DFT results

With SevenNet-0 (machine-learned potential), we obtain for Cs3FO4S (I4/mcm) a shear modulus (Hill average) of 9.36 GPa, a Young's modulus (Hill average) of 24.64 GPa, an elastic constant C11 of 31.45 GPa, an elastic constant C12 of 16.80 GPa, an elastic constant C13 of 16.84 GPa and an elastic constant C33 of 38.98 GPa.
Calculations on AgInSc2Se4 (P2/m) with PET-MAD-S 1.6 (machine-learned potential) yield a shear modulus (Hill average) of 20.70 GPa, a Young's modulus (Hill average) of 54.52 GPa, a Poisson's ratio (Hill average) of 0.317, a longitudinal speed of sound in a polycrystal of 3.743 km/s, a transverse speed of sound in a polycrystal of 1.937 km/s and an elastic Debye temperature of 224.9 K.
Calculations on AsF4Rb (C2) with PBEsol yield a shear modulus (Hill average) of 4.94 GPa, a Young's modulus (Hill average) of 13.41 GPa, a Poisson's ratio (Hill average) of 0.356, a longitudinal speed of sound in a polycrystal of 2.529 km/s and a transverse speed of sound in a polycrystal of 1.196 km/s.
Calculations on BaS4Sn3 (Cmmm) (keeping the BaPb3S4 lattice) with PET-OMat-S (machine-learned potential) yield a shear modulus (Hill average) of 23.00 GPa, a Young's modulus (Hill average) of 58.04 GPa, a Poisson's ratio (Hill average) of 0.262, a longitudinal speed of sound in a polycrystal of 3.983 km/s, a transverse speed of sound in a polycrystal of 2.262 km/s and an elastic Debye temperature of 244.5 K.
Calculations on Co9CuTiW (R3m) with EAM (force field) yield a shear modulus (Hill average) of 24.29 GPa, a Young's modulus (Hill average) of 69.45 GPa, an elastic constant C11 of 200.6 GPa, an elastic constant C12 of 188.5 GPa, an elastic constant C13 of 100.5 GPa and an elastic constant C33 of 299.6 GPa.
Calculations on C14H4Se12 (P2_1) with PET-OMat-S+D3(BJ) (machine-learned potential) yield a shear modulus (Hill average) of 9.20 GPa, a Young's modulus (Hill average) of 22.61 GPa and a Poisson's ratio (Hill average) of 0.229.
Calculations on Pt2CuAl (P2/m) with MACE-MPA-0 (machine-learned potential) yield a shear modulus (Hill average) of 63.18 GPa, a Young's modulus (Hill average) of 170.3 GPa, a Poisson's ratio (Hill average) of 0.347, a longitudinal speed of sound in a polycrystal of 4.428 km/s, a transverse speed of sound in a polycrystal of 2.141 km/s and an elastic Debye temperature of 294.0 K.
Calculations on AsIrTe (Pmn2_1) with r2SCAN yield a shear modulus (Hill average) of 88.26 GPa, a Young's modulus (Hill average) of 220.1 GPa, a Poisson's ratio (Hill average) of 0.247, a longitudinal speed of sound in a polycrystal of 4.983 km/s and a transverse speed of sound in a polycrystal of 2.890 km/s.
With MACE-MPA-0+D3(BJ) (machine-learned potential), we obtain for CdCu2GeTe4 (I-4) a shear modulus (Hill average) of 13.83 GPa, a Young's modulus (Hill average) of 37.86 GPa, an elastic constant C11 of 58.31 GPa, an elastic constant C12 of 41.76 GPa, an elastic constant C13 of 43.12 GPa and an elastic constant C33 of 59.60 GPa.
With SevenNet-l3i5 (machine-learned potential), we obtain for ZrHfCrC (P-6m2) a shear modulus (Hill average) of 37.41 GPa, a Young's modulus (Hill average) of 102.9 GPa, an elastic constant C11 of 205.6 GPa, an elastic constant C12 of 103.2 GPa, an elastic constant C13 of 115.1 GPa and an elastic constant C33 of 160.7 GPa.
With PET-OMat-S (machine-learned potential), we obtain for UAsS (P4/nmm) a shear modulus (Hill average) of 54.81 GPa, a Young's modulus (Hill average) of 136.9 GPa, an elastic constant C11 of 152.8 GPa, an elastic constant C12 of 107.4 GPa, an elastic constant C13 of 35.73 GPa and an elastic constant C33 of 162.1 GPa.
Calculations on MgO2V (C2/m) with PBEsol yield a shear modulus (Hill average) of 109.5 GPa, a Young's modulus (Hill average) of 268.8 GPa, a Poisson's ratio (Hill average) of 0.227, a longitudinal speed of sound in a polycrystal of 8.046 km/s, a transverse speed of sound in a polycrystal of 4.779 km/s and an elastic Debye temperature of 749.6 K.
Calculations on BaSrGe2Se4 (P2/m) with PBEsol yield a shear modulus (Hill average) of 29.15 GPa, a Young's modulus (Hill average) of 73.64 GPa, a Poisson's ratio (Hill average) of 0.263, a longitudinal speed of sound in a polycrystal of 4.151 km/s and a transverse speed of sound in a polycrystal of 2.354 km/s.
Calculations on AlCuMg2S4 (I-42m) with r2SCAN yield a shear modulus (Hill average) of 26.75 GPa, a Young's modulus (Hill average) of 71.37 GPa, an elastic constant C11 of 91.24 GPa, an elastic constant C12 of 60.39 GPa and an elastic constant C13 of 60.97 GPa.
With MACE-MPA-0 (machine-learned potential), we obtain for Hf2Ni4Sb4Zr (I-42m) a shear modulus (Hill average) of 61.90 GPa, a Young's modulus (Hill average) of 158.0 GPa, an elastic constant C11 of 207.7 GPa, an elastic constant C12 of 76.06 GPa, an elastic constant C13 of 75.04 GPa and an elastic constant C33 of 191.9 GPa.
Calculations on IrRh2Fe3Cu2 (Fmmm) with MACE-MPA-0 (machine-learned potential) yield a shear modulus (Hill average) of 63.18 GPa, a Young's modulus (Hill average) of 171.5 GPa, a Poisson's ratio (Hill average) of 0.357, a longitudinal speed of sound in a polycrystal of 5.103 km/s, a transverse speed of sound in a polycrystal of 2.404 km/s and an elastic Debye temperature of 341.3 K.